## ErSnGe [Cmcm, no. 63]
r2SCAN results
stiffness matrix element C44: 44.2 GPa
stiffness matrix element C55: 76.6 GPa
stiffness matrix element C66: 50.2 GPa

## Ti₅InBi₂ [I4/mcm, no. 140]
r2SCAN results
stiffness matrix element C11: 203 GPa
stiffness matrix element C12: 94.8 GPa
stiffness matrix element C13: 55.5 GPa
stiffness matrix element C33: 188 GPa
stiffness matrix element C44: 43.6 GPa
stiffness matrix element C66: 69.2 GPa

## Ti₃SiN₂ [P6₃/mmc, no. 194]
r2SCAN results
stiffness matrix element C11: 366 GPa
stiffness matrix element C12: 124 GPa
stiffness matrix element C13: 150 GPa
stiffness matrix element C33: 401 GPa
stiffness matrix element C44: 171 GPa

## C20H20Cl4I2N4 [P-1]
r2SCAN+rVV10 results
stiffness matrix element C11: 16.0 GPa
stiffness matrix element C12: 9.3 GPa
stiffness matrix element C13: 7.7 GPa
stiffness matrix element C22: 26.0 GPa
stiffness matrix element C23: 14.2 GPa
stiffness matrix element C33: 18.7 GPa

## Dy2Fe12P7 [Pm]
r2SCAN results
stiffness matrix element C11: 207 GPa
stiffness matrix element C12: 107 GPa
stiffness matrix element C13: 59.0 GPa
stiffness matrix element C22: 206 GPa
stiffness matrix element C23: 82.3 GPa
stiffness matrix element C33: 220 GPa

## Nb₄MoSb₄ [I4/m, no. 87]
r2SCAN results
stiffness matrix element C11: 164 GPa
stiffness matrix element C12: 89.1 GPa
stiffness matrix element C13: 57.0 GPa
stiffness matrix element C33: 122 GPa
stiffness matrix element C44: 74.2 GPa
stiffness matrix element C66: 79.8 GPa

## TiSn₄O₁₀ [P-1, no. 2]
r2SCAN results
stiffness matrix element C44: 100 GPa
stiffness matrix element C55: 137 GPa
stiffness matrix element C66: 177 GPa
stiffness matrix element C14: 10.5 GPa
stiffness matrix element C15: -1.4 GPa
stiffness matrix element C16: -2.3 GPa

## La₄SiTe₂Se [P2/m, no. 10]
r2SCAN+rVV10 results
stiffness matrix element C46: 22.5 GPa

## La₂Pd₂Zn₁₅ [R-3m, no. 166]
r2SCAN results
stiffness matrix element C11: 164 GPa
stiffness matrix element C12: 60.2 GPa
stiffness matrix element C13: 57.9 GPa
stiffness matrix element C33: 146 GPa
stiffness matrix element C44: 37.6 GPa
stiffness matrix element C14: -1.5 GPa

## CsRbSe5 [Cm]
r2SCAN+rVV10 results
stiffness matrix element C11: 35.7 GPa
stiffness matrix element C12: 19.1 GPa
stiffness matrix element C13: 14.2 GPa
stiffness matrix element C22: 33.0 GPa
stiffness matrix element C23: 11.0 GPa
stiffness matrix element C33: 29.5 GPa

## MgPt₆Cu [Fm-3m, no. 225]
r2SCAN results
stiffness matrix element C11: 299 GPa
stiffness matrix element C12: 187 GPa
stiffness matrix element C44: 97.3 GPa

## Sc₂ZrZn₂ [Cmcm, no. 63]
r2SCAN results
stiffness matrix element C11: 115 GPa
stiffness matrix element C12: 68.7 GPa
stiffness matrix element C13: 68.3 GPa
stiffness matrix element C22: 163 GPa
stiffness matrix element C23: 25.9 GPa
stiffness matrix element C33: 157 GPa